Computed values

HSE gives rhombohedral Li₃CuCl₄ [R3m, No. 160] a formation energy from the elements of -1.64 eV/atom. HSE gives Sb4GaNAs4 [I-4] (on the lattice of In4GaNAs4) an average DOS within approximately ±0.2 eV of the Fermi level of 0.312 states/eV per atom. r²SCAN+D3(BJ) predicts that triclinic HfZrTiTeSe₅ [P1, No. 1] (using the HfZrTiTeS₅ cell parameters) has an average DOS within approximately ±0.2 eV of the Fermi level of 0.149 states/eV per atom. rMS-RPBEl gives α-AgGaO2 [R-3m] (+4.5% shear strain between [1-100] and [11-20]) a strain energy of 4.896 meV atom⁻¹ and a shear stress of 2.992 GPa. GGA-PBEsol predicts that orthorhombic ordered ScSb₀.₂P₀.₈ [Immm, No. 71] (using the Y₅SbP₄ cell parameters) (remark: without LO-TO splitting) has a highest-frequency Γ mode without LO–TO splitting of 268 cm^-1. r²SCAN predicts that In2PAs [R3m] (+1% biaxial strain in the (0001) plane) has a wavenumber of the lowest-lying optical phonon at the Brillouin zone centre (negative if imaginary) of 39.21 cm^-1. HSE predicts that monoclinic Ga₂Zn [C2/m, No. 12] has a cell volume per atom of 17.3 Å^3/atom. r²SCAN predicts that hexagonal FeIr₃ [P6₃/mmc, No. 194] (remark: not the ground state) has a cell volume per atom of 13.8 Å^3/atom. r²SCAN predicts that V2GaC [P63/mmc] (+3.6% uniaxial strain along [11-20], other dimensions held) has an average DOS within approximately ±0.2 eV of the Fermi level of 0.586 states/eV per atom, a strain energy of 15.52 meV atom⁻¹ and a σ (uniaxial, tension positive) of 11.36 GPa. HSE predicts that tetragonal InCuTe₂ [P4̄2₁m, No. 113] (using the ScCuTe₂ cell parameters) has an average DOS within approximately ±0.4 eV of the Fermi level of 0.320 states/eV per atom and a highest Gamma-point phonon wavenumber of the calculated cell of 167.4 cm^-1. HSE gives monoclinic In₂Cu [C2/c, No. 15] a cell volume per atom of 20.7 Å^3/atom. r²SCAN predicts that SnSiO4 [I-4] (at 2.5 GPa) has a ΔV/V_0 of -10.86 %.